We ran r²SCAN+rVV10 on the reaction H(g) + NH2* → NH* + H2(g) (abstraction by a radical) at a surface Si atom on 4H-polytype SiC(0001) otherwise covered by H (neighbouring Si atom carrying H, lateral cell area 0.98 nm²) and found that its TS distance between the two H atoms that become bonded is 0.83 angstrom, its TS bond length of the N–H bond that is cleaved is 1.44 angstrom and its lower limit of the transition-state imaginary frequency is 813 cm^-1.